PBE-1/2 on H 1s and O 2p run on TbHO (space group Pnma), shells: H 1s O 2p (remark: 4f levels left out) finished: difference between the minimum direct gap and the fundamental gap in PBE-1/2 applied to H 1s and O 2p = 0.58 eV